Crystal  Symmetry  Case  Functional  Remark  Result
Ti6InSb  P-6m2, no. 187  under an applied pressure of 7.5 GPa  PBE  -  volume per atom 17 Å^3/atom
K2PtC2  P-3m1, no. 164  uniaxially strained by +3% along [11-20], zero transverse strain  PET-OMat-S (machine-learned potential)  -  strain energy per atom 2.651 meV per atom; uniaxial tensile stress (negative in compression) 1.125 GPa
Mg3ZnO4  P-43m, no. 215  -  PBE  without LO-TO splitting  highest optical phonon frequency at Γ 517 cm-1
Sr2HfZrO6  P4mm, no. 99  -  r2SCAN  doubtful  hole conductivity effective mass (directional harmonic mean) 1.277 m0
In2Ga2AlN5  Imm2  +1% biaxial strain in the (001) plane  PBEsol  -  volume per atom 13 Å^3/atom
1T-TiSe2  P-3m1  -0.8% biaxial strain in the (0001) plane  LDA  -  density of electronic states g(E) within roughly 0.2 eV on either side of the Fermi level 0.328 states/eV per atom; average v_F 4.084 10⁵ m/s; strain energy per atom 1.198 meV per atom; avg. in-plane stress (+ = tension) -1.139 GPa
Ti2NbN3  P-3m1, no. 164  +1.6% (0001) biaxial strain  PBEsol  -  calculated band-gap energy 0.0 eV
orthorhombic Ca2Si  Pnma  -2% uniaxial strain along [010]  PBEsol  doubtful: the gap is so narrow that the bands may be inverted  hole conductivity effective mass (directional harmonic mean) 0.435 m0